According to DFT-r2SCAN, Pu$_3$Al intermetallic in P4mm, No. 99 (+2.4% isotropic strain within the (001) plane) has a net magnetization of 0.0 μ_B/atom.
According to DFT-HSE06, FeCo$_3$Pd intermetallic in P$\bar{1}$, No. 2 (P$\bar{1}$ chemical order, 75% hetero-pairs) has a net magnetization of 1.8 μ_B/atom.
At the SCAN+rVV10 level, NiCu intermetallic in Pm$\bar{3}$m, No. 221 shows a net magnetization of 0.1 μ_B/atom.
At the r2SCAN+rVV10 level, Ir2CoPdSi2 in P3m1 (-2% biaxial strain in the (0001) plane) shows a net magnetization of 0.2 μ_B/atom.
At the HSEsol level, TiCo4Ge3 in I4/mmm shows a net magnetization of 0.5 μ_B/atom.
At the MGGAC level, Pt$_4$NiHg intermetallic in P4/mmm, No. 123 shows a net magnetization of 0.3 μ_B/atom.
According to vdW-DF-cx, SrMnF6 in P312 (on the lattice of CaMnF6) has a net magnetization of 0.4 μ_B/atom.
At the SOGGA11 level, Fe$_5$Co$_2$Ni intermetallic in P4/mmm, No. 123 shows a net magnetization of 2.1 μ_B/atom.
At the DFT-PBEsol level, Sc$_4$TiMnCu$_6$ intermetallic in P$\bar{3}$m1, No. 164 shows a net magnetization of 0.1 μ_B/atom.
According to DFT-HSE06, MnNi5 in P-62m (-0.75% biaxial strain in the (0001) plane) has a net magnetization of 1.3 μ_B/atom.
At the DFT (LDA) level, cesium scandium manganese chloride (CsScMnCl$_6$) in P312, No. 149 (at the lattice parameters of CsScMnBr$_6$) shows a net magnetization of 0.6 μ_B/atom.
At the r2SCAN+SOC level, CeAg3As2 in P-3m1 shows a net magnetization of 0.2 μ_B/atom.